DFT results

atomic I adsorbed on Si-terminated hexagonal MoSi2(10-11) | detailed balance with unit sticking on rev-vdW-DF2 (remark: this method missed its lab check on binding energies; the surface itself rearranges) | log10 k_des(200 °C) in s⁻¹ -14.0 | log10 k_des(300 °C) in s⁻¹ -9.1 | log10 k_des(400 °C) in s⁻¹ -5.7
gas-phase dissociative electron attachment e⁻ + Nb(NtBu)H2 → Nb(NtBu)H + H⁻ | r²SCAN-D4//ωB97X-D3(BJ) (remark: not checked against measurements) | thermochemical threshold at 0 K 2.24 eV
two-step thermal ALD of Mo on Mo(110) (first CpMo(CO)2(NO), then CH3OH), doses: 10 Pa for 2 s then 100 Pa for 10 s, with 5 s purges | a mean-field microkinetic model on r²SCAN+rVV10//rev-vdW-DF2 (worse than guessing on published processes) (remark: this model missed its lab check; the model has no sink for the precursor's carbon, so any that stays limits growth; no growth of Mo, with solid C favoured; that may be false, as this functional puts deposition too far uphill) | net per-cycle Mo growth at 100 °C 0.00 atoms/nm² | net per-cycle Mo growth at 200 °C 0.00 atoms/nm² | net per-cycle Mo growth at 300 °C 0.00 atoms/nm² | net per-cycle Mo growth at 400 °C 0.00 atoms/nm²
low-density amorphous InGaZnO4 (4.75 g/cm³), Ga atom (bonded to 4 O; 3.43 Å from the defect) at an O vacancy holding two H (charge +2; as one H on metal and a hydroxyl; the missing O was bonded to 2 In, 1 Ga and 1 Zn; nearest metals Ga at 1.9 Å, In at 2.2 Å, In at 2.6 Å, Zn at 2.6 Å and Zn at 3.5 Å) | LAK on r²SCAN geometries (remark: such values missed their lab check; a learned potential made the glass) | nuclear quadrupole coupling constant C_Q of ⁷¹Ga 21.4 MHz
monolayer MoS2, with one top S in 16 missing, etch step SOCl2(g) → Cl (on 3 Mo) + SOCl (near the surface, with no covalent bond to it) (SOCl2 breaking its S-Cl bond), periodic slab with a lateral area of 1.40 nm² | rev-vdW-DF2//r²SCAN+rVV10 (remark: not checked against measurements) | pre-reaction adsorption energy (negative = favorable) -0.40 eV
gaseous AsO2(OH), name: hydroxodioxoarsenic | CCSD(T)//ωB97X-D3(BJ) (remark: not checked against measurements) | VIE 12.16 eV | AIE 11.61 eV | vertical first electron affinity 0.82 eV | adiabatic electron affinity 2.27 eV | first VDE of the corresponding monoanion 3.28 eV
HfCp2Me2 adsorbed on α-cristobalite SiO2(101) with 2.4 OSiMe3 and 2.4 OH per nm², molecularly adsorbed at 0.61 per nm² | RPBE-D3//r²SCAN+rVV10 (remark: not checked against measurements; one of several forms of this termination) | electronic adsorption energy ΔE_ads, exothermic negative -0.57 eV
gaseous PH(NEtMe), name: (ethylmethylamido)hydridophosphorus | ωB97M-V//ωB97X-D3(BJ) (remark: not checked against measurements) | adiabatic electron affinity 0.75 eV
amorphous HfO2 with 6.7 OH per nm², reaction O-[C6H11]* + HfCl4 → O-HfCl3* + [C6H11]Cl at a full inhibitor layer of 3-hexyne (bound by hexyne + H* → C6H11*; 2.5 per nm²), 1.19 nm² cell, gas at 10 Pa | transition-state theory on optB88-vdW//r²SCAN+rVV10 (remark: not checked against measurements; from a constrained structure, not a true saddle; one patch of a glass that a learned potential made; with estimated vibrations) | log10 of the first-order rate constant for reaction of the adsorbed species, in s⁻¹, at 250 °C -5.4
Co/Si-terminated CoSi(100) with one Si atom in the outermost plane replaced by N, N displaced from the lattice site after relaxation | rev-vdW-DF2 (remark: this method missed its lab check on pure metals; the clean slab may be magnetic) | substitutional incorporation energy (N source: gaseous NH3 minus 3/2 H2, Si sink: crystalline Si) 2.64 eV
a-In–Ga–Zn–O with cation ratio In:Ga:Zn = 2:2:1, O atom (bonded to 3 In; 3.36 Å from the defect) at interstitial H (charge +1; as a hydroxyl; nearest metals In at 2.3 Å, In at 2.6 Å, In at 2.7 Å, In at 2.7 Å and Ga at 3.0 Å) | LAK on r²SCAN geometries (remark: such values missed their lab check; a learned potential made the glass; includes a lasting rearrangement of the glass) | ¹⁷O QCC (C_Q) 3.51 MHz
amorphous In2O3, In atom (bonded to 6 O at 2.08 to 2.26 Å), defect-free, quenched sample 4 | HSE06 on r²SCAN geometries (remark: such values missed their lab check, which had only other elements; a learned potential made the glass) | C_Q(¹¹⁵In) -113 MHz
amorphous In-Ga oxide (In:Ga = 1:1), O atom (bonded to 1 In and 2 Ga; 2.71 Å from the defect) at an O vacancy (charge +2; the missing O was bonded to 2 In and 1 Ga; nearest metals In at 2.1 Å, Ga at 2.5 Å, In at 2.6 Å, In at 3.2 Å and In at 3.3 Å) | LAK on r²SCAN geometries (remark: such values missed their lab check; a learned potential made the glass; includes a lasting rearrangement of the glass) | ¹⁷O QCC (C_Q) 4.66 MHz
MgO (space group Fm-3m), P migration by the interstitial mechanism, path: the lowest for long-range travel, charge -1 | PBEsol (remark: not checked against measurements) | minimum eigenvalue of ΔPij = Pij(saddle) − ⟨Pij(ground state)⟩, averaged over orientations, P being the elastic dipole tensor (positive for expansion) -4.2 eV | intermediate principal value of the saddle-point elastic dipole tensor relative to the orientation-averaged ground state (positive = expansive) -3.0 eV | largest principal value of the saddle-point elastic dipole tensor relative to the orientationally averaged ground-state dipole tensor (positive for lattice expansion) 15.4 eV
bare Rh(111), C atom (bonded to 3 H and C; 6.5 Å above the adsorbate-free surface's top heavy atom) of intact adsorbed Si(OEt)4, coverage 1.01 per nm² | PBEsol ΔSCF on r²SCAN+rVV10 geometries (remark: not checked against measurements; the hole is probably overscreened in this small cell; a charge-transfer final state, so the main line may lie higher) | core-level C 1s binding-energy shift (relative to C bonded to 3 H and C in gaseous Si(OEt)4, after adding the adsorbate-free surface's work function) 1.34 eV
gas-phase ion-pair formation e⁻ + SnMe3(CH2Ph) → SnMe2(CH2Ph)⁺ + CH3⁻ + e⁻ | PBE0-D3(BJ)//ωB97X-D3(BJ) (remark: not checked against measurements) | thermochemical threshold at 0 K 8.94 eV
amorphous In-Zn-O with In:Zn = 5:1, In atom (bonded to 5 O at 2.07 to 2.30 Å), pristine, quenched model 2 | r2SCAN (remark: such values missed their lab check, which had only other elements; a learned potential made the glass) | C_Q(¹¹⁵In) -218 MHz | EFG tensor asymmetry 0.61
P42/nmc tetragonal HfO2, Y on 6.25% of cation sites, compensating O vacancies on 1.56% of O sites, unstressed, disorder represented by a single Hf30Y2O63 quasirandom cell | r²SCAN+rVV10 (remark: not checked against measurements) | K_VRH 203 GPa | shear modulus G (VRH) 64 GPa
adsorbed Au cluster of size n = 5 on Ru(0001), unreacted adsorbed state | r²SCAN+rVV10 (remark: this method missed its lab check; a larger cell may hold a lower, longer shape) | energy of the heaped or upright form less the flat-lying form 0.50 eV
a-In–Ga–Zn–O with cation ratio In:Ga:Zn = 3:1:1, In atom (bonded to 6 O; 3.59 Å from the defect) at interstitial H (charge -1; as a hydroxyl; nearest metals Ga at 2.4 Å, Zn at 2.7 Å, Ga at 2.8 Å, Zn at 2.8 Å and Zn at 3.0 Å) | r2SCAN (remark: such values missed their lab check, which had only other elements; a learned potential made the glass; it may ionize in a larger cell; metals trap two of the electrons, and in HSE06 such forms are almost never as stable as charge +1; includes a lasting rearrangement of the glass; the sign means little, as η is near 1) | C_Q(¹¹⁵In) -166 MHz | EFG tensor asymmetry 0.92
the transition state of the gas-phase reaction CH3CH2SH + SiF(OSiH3)3 → HF + Si(OSiH3)3(SCH2CH3), singlet path; second reactant: a molecular model of a fluoride; surface modeled: silica | ωB97X-D3(BJ) | imaginary-mode wavenumber (magnitude) 689 1/cm | sum of Hirshfeld charges on the atoms of the first reactant 0.34 e
the reaction Ta((CH3)3CNH)(NH)* → Ta((CH3)3CNH2)N* on N-terminated ε-TaN(10-11) | optB88-vdW//rev-vdW-DF2 (remark: this method puts whole depositions too far uphill) | energy change of the surface reaction, each species adsorbed on its own 0.47 eV
CH2N(ads) → HCN(ads) + H(ads) on Al-terminated RuAl(100) | optB88-vdW//rev-vdW-DF2 (remark: the same calculation in rev-vdW-DF2 missed its lab check) | intrinsic activation energy of the surface step, from the adsorbed reactant 1.83 eV
gas-phase reaction SnCl4(NH2Me) → SnCl4 + MeNH2 | a collision-limit estimate on CCSD(T)//PBE0-D3(BJ) (remark: not checked against measurements) | log₁₀ of the upper-bound high-pressure-limit rate coefficient in s⁻¹ at 200 °C 9.4 | log₁₀ of the upper-bound high-pressure-limit rate coefficient in s⁻¹ at 300 °C 10.9 | log₁₀ of the upper-bound high-pressure-limit rate coefficient in s⁻¹ at 400 °C 11.9
corundum (aluminum oxide), nitrogen at an interstitial site (N_i), charge 0, spin 1/2, about C1 symmetry, nucleus: O with 1 N at 1.31 Å and 1 Al at 1.72 Å, 1.31 Å from the atom with the most spin | DD-PBE0 on HSE06 geometries | isotropic ¹⁷O HFCC -43.2 MHz | oxygen-17 anisotropic hyperfine constant b, defined by A∥ = a + 2b -69.0 MHz | ¹⁷O NQCC 11.2 MHz | Voronoi atomic spin population ρ 0.369 electrons
hafnon (hafnium silicate), silicon vacancy (V_Si), Q = 0, S = 1, ~C1 | r²SCAN on HSE06 geometries (remark: such values missed their lab check; a lower, rearranged state exists; the state is in doubt; not corrected for spin contamination) | ZFS parameter D (spin-spin only) 51703 MHz | magnitude of the zero-field splitting parameter E (spin-spin contribution only) 238 MHz
Sb in place of one Si atom in the top plane of the Si-terminated MnP-type RhSi(011) surface, crystal axes b, a, c in order of increasing length | rev-vdW-DF2 | Sb height above the topmost atoms of the clean surface 0.72 angstrom | Sb off-centering distance 0.73 angstrom | shortest d(Sb–Rh) 2.69 angstrom | shortest d(Sb–Si) 2.85 angstrom | Bader charge on Sb 0.35 e | max. host atom displacement 0.15 angstrom
Al substituting for Ti at the (113) twin boundary in C54 TiSi2, 1.4 solute atoms per nm², with a the shortest axis and c the longest | PBEsol + Landauer transport (remark: the same calculation in r2SCAN missed its lab check on pure metals' clean boundaries; may not be converged) | RA_doped − RA_clean 0.25 fΩ m² | AR 1.91 fΩ m² | average probability of electron reflection 53.4 % | Landauer–Büttiker conductance per unit area 0.2799 ×10¹⁵ S/m²
Si-F bond cleavage in Si(SiH3)3-F (cluster model of halogen-etched Si) by aqueous OH⁻, 2 additional explicit water molecules, 1 M etchant, associative mechanism | ωB97M-V/SMD//B3LYP-D4 (remark: this method missed its lab check) | ΔG of the reactant complex vs. separated reactants (25 °C) 33.4 kJ/mol | Gibbs free energy of the intermediate (adduct) relative to the separated reactants at 25 °C -31.5 kJ/mol | Gibbs free energy change ΔG on going from the separated reactants to the second TS (Si–F scission) at 25 °C -16.8 kJ/mol | product-complex free energy at 25 °C, referenced to the free reactants -46.7 kJ/mol
amorphous Ga-Zn-O with Ga:Zn = 1:5, Zn atom (neighbours O at 1.91, 1.94, 1.96 and 2.04 Å; nearest metal Zn at 3.13 Å; 2.82 Å from the defect) at an O vacancy holding two H (charge +1; as two H on metals; the missing O was bonded to 2 Ga and 1 Zn; nearest metals Ga at 1.7 Å, Zn at 1.8 Å, Ga at 2.9 Å, Zn at 3.5 Å and Zn at 3.5 Å) | LAK on r²SCAN geometries (remark: a learned potential made the glass; this form is never the stable one in HSE06) | site-projected s spin magnetisation (PAW sphere) -0.001 electrons | p-projected spin density integrated over the atomic PAW sphere -0.001 electrons | d spin density integrated over the atom's PAW sphere 0.001 electrons
amorphous In-Zn-O with In:Zn = 1:2, O atom (bonded to 2 In and 2 Zn at 1.94 to 2.24 Å), pristine, quenched model 1 | LAK on r²SCAN geometries (remark: such values missed their lab check; a learned potential made the glass) | ¹⁷O QCC (C_Q) 1.18 MHz
otherwise H-terminated Si(001)-(2×1) with rebonded SB steps, reaction GeH4(g) → GeH3* + H* (dissociative adsorption; GeH3 goes to the Ge atom and H to the Si atom) at two neighbouring rebonded atoms at a step's foot (bare Si and bare Ge), 4.73 nm² slab cell | transition-state theory on RPBE//r²SCAN+rVV10 (remark: r2SCAN+rVV10 missed its lab check on barriers) | log10 r (r in s⁻¹ per free site), from the gas phase at 1 Torr and 400 °C 2.7 | log10 r (r in s⁻¹ per free site), from the gas phase at 1 Torr and 600 °C 2.7 | log10 r (r in s⁻¹ per free site), from the gas phase at 1 Torr and 800 °C 2.8 | log10 r (r in s⁻¹ per free site), from the gas phase at 1 Torr and 1000 °C 2.9